Computed values

BH₃/CoSi₂(111), clean surface, Si-Co-Si trilayer termination, coverage 0.91 per nm², intact by vdW-DF2 (remark: not checked against measurements; counts from the monomer, though the vapour can be largely dimers) -> adsorption energy (negative if bound) -0.76 eV
pyrrole adsorbed on TiN(111), with a full layer of O in the places of the next N, and H on one O in three, coverage 1.08 per nm², intact by rev-vdW-DF2 (remark: not checked against measurements; an idealized termination) -> adsorption energy (negative if bound) -0.61 eV
atomic F adsorbed on α-cristobalite SiO2(101) with 4.9 F per nm², coverage 0.61 per nm² by r2SCAN+rVV10 (remark: not checked against measurements; a bond of the surface opens) -> adsorption energy (negative if bound) -1.02 eV, adsorption energy (against half a free F2 molecule) -0.16 eV
SiH₃(NiPr₂) on a Ge(100)-(2×1) slab whose dimer atoms each carry one H, coverage 0.78 per nm², intact by rev-vdW-DF2//r2SCAN+rVV10 (remark: not checked against measurements) -> adsorption energy (negative if bound) -0.44 eV
SO₂/β-Si₃N₄(0001) with 6.0 NH₂ and 6.0 NH per nm², coverage 0.67 per nm², intact by RPBE-D3//r2SCAN+rVV10 (remark: not checked against measurements) -> adsorption energy (negative if bound) -0.66 eV
thiophene adsorbed on bare α-Al2O3(0001), coverage 0.73 per nm², intact by ωB97M-V//r2SCAN+rVV10 (remark: not checked against measurements) -> adsorption energy (negative if bound) -1.11 eV
SiH₃Br on the Si-terminated (111) surface of C54-phase TiSi₂ by optB88-vdW//rev-vdW-DF2 (remark: the same calculation in rev-vdW-DF2 missed its lab check; a pose with a barely broken bond is lower; some starts fell apart, so it may be short-lived) -> adsorption energy (negative if bound) -0.39 eV, formation energy (against SiH4(g), HBr(g) and H2(g)) -1.15 eV
SiH2(NHtBu)2 adsorbed on hydroxylated monoclinic ZrO2(-111), with 4.5 bridging OH per nm², coverage 0.75 per nm², intact by HSE06-D3//r2SCAN+rVV10 (remark: not checked against measurements; a bond of the surface opens) -> adsorption energy (negative if bound) -2.32 eV
CH₃CH₂OH adsorbed on Rh(111) with an Cl precoverage of 6.0 nm⁻², 1.01 nm² cell by r2SCAN+rVV10//rev-vdW-DF2 (remark: the same calculation in rev-vdW-DF2 missed its lab check on clean surfaces; the slab's lower magnetic state isn't used) -> adsorption energy (negative if bound) -1.05 eV, change in adsorption energy from the clean surface (positive if weaker) -0.11 eV
HF adsorbed on hydroxylated anatase TiO₂(001) with 4.7 × 10¹⁴ terminal OH per cm², coverage 0.78 per nm², intact by HSE06-D3//r2SCAN+rVV10 (remark: not checked against measurements; the real surface's reconstruction is left out; at best metastable, as a reacted form is lower in r2SCAN+rVV10) -> adsorption energy (negative if bound) -0.67 eV
SiCl₄ on 4H-SiC(0001) terminated by one H atom per surface Si atom, coverage 1.02 per nm², intact by r2SCAN+rVV10 in VASP (remark: not checked against measurements) -> adsorption energy (negative if bound) -0.30 eV
phenol adsorbed on bare Si(100), with buckled dimers (p(2×2)), coverage 0.85 per nm², intact by RPBE-D3//r2SCAN+rVV10 (remark: the same calculation in r2SCAN+rVV10 missed its lab check) -> adsorption energy (negative if bound) -1.17 eV
SiH4 adsorbed on a free monolayer of MoS2, coverage 0.72 per nm², intact by RPA+rSE@PBEsol//r2SCAN+rVV10 (remark: not checked against measurements) -> adsorption energy (negative if bound) -0.18 eV
CF₂ on clean monoclinic HfO₂(1̄11), coverage 0.76 per nm², intact by HSE06-D3//r2SCAN+rVV10 (remark: not checked against measurements; at best metastable, as a reacted form is lower in r2SCAN+rVV10) -> adsorption energy (negative if bound) -2.03 eV
HI adsorbed on Mo(110) precovered with 8.9 Cl per nm², 1.12 nm² cell by r2SCAN+rVV10//rev-vdW-DF2 (remark: the same calculation in rev-vdW-DF2 missed its lab check on clean surfaces) -> adsorption energy (negative if bound) -0.24 eV
NO adsorbed on the Al-terminated Al₃Ti(110) surface by optB88-vdW//rev-vdW-DF2 (remark: the same calculation in rev-vdW-DF2 missed its lab check) -> adsorption energy (negative if bound) -3.19 eV, formation energy (against NH3(g), H2O(g) and H2(g)) 0.91 eV